Computed values

Calculations on a complex of a Si antisite on the N site and a vacant N site in beta-Si$_3$N$_4$ (charge -1, spin 1/2, on the N site with 3 Si at a mean 1.74 Å and the N site with 3 Si at a mean 1.74 Å, about C1 symmetry, nucleus: N with 3 Si at 1.71 to 1.77 Å, 4.65 Å from the atom with the most spin) with DD-PBE0 on HSE06 geometries (remark: this charge is never the stable one) yield a ¹⁴N isotropic hyperfine coupling constant of 9.66 MHz, a dipolar hyperfine coupling T of ¹⁴N (A∥ = A$_{iso}$ + 2T) of 2.00 MHz, a ¹⁴N nuclear quadrupole coupling constant of -1.91 MHz and an atomic spin population (Voronoi partitioning) of 0.038 electrons. With DD-PBE0 on HSE06 geometries, we obtain for interstitial N next to interstitial N in wurtzite GaN (space group P63mc) (charge +1, spin 1/2, about C1 symmetry, nucleus: N with 1 N at 1.40 Å and 3 Ga at 1.94 to 2.01 Å, 1.4 Å from the atom with the most spin) a ¹⁴N isotropic hyperfine coupling constant of -0.73 MHz, a dipolar hyperfine coupling T of ¹⁴N (A∥ = A$_{iso}$ + 2T) of 2.48 MHz, a ¹⁴N nuclear quadrupole coupling constant of 4.27 MHz and an atomic spin population (Voronoi partitioning) of 0.040 electrons. Calculations on an Al self-interstitial in wurtzite AlN (space group P6$_3$mc, No. 186) (charge 0, spin 1/2, about Cs symmetry, nucleus: N with 4 Al at 1.87 to 1.89 Å, 1.89 Å from the atom with the most spin) with PBEsol on HSE06 geometries yield a ¹⁴N isotropic hyperfine coupling constant of 25.0 MHz, a dipolar hyperfine coupling T of ¹⁴N (A∥ = A$_{iso}$ + 2T) of 1.73 MHz, a ¹⁴N nuclear quadrupole coupling constant of 0.41 MHz and an atomic spin population (Voronoi partitioning) of 0.048 electrons. With PBEsol on HSE06 geometries, we obtain for a complex of an Al-for-Si substitution and a H interstitial defect in Si$_2$N$_2$O (space group Cmc2$_1$, No. 36) (charge +1, spin 1/2, about C1 symmetry, nucleus: N with 2 Si at 1.77 Å and 1 Al at 1.88 Å, with the most spin) a ¹⁴N isotropic hyperfine coupling constant of 9.21 MHz, a dipolar hyperfine coupling T of ¹⁴N (A∥ = A$_{iso}$ + 2T) of 18.9 MHz, a ¹⁴N nuclear quadrupole coupling constant of 1.58 MHz and an atomic spin population (Voronoi partitioning) of 0.411 electrons.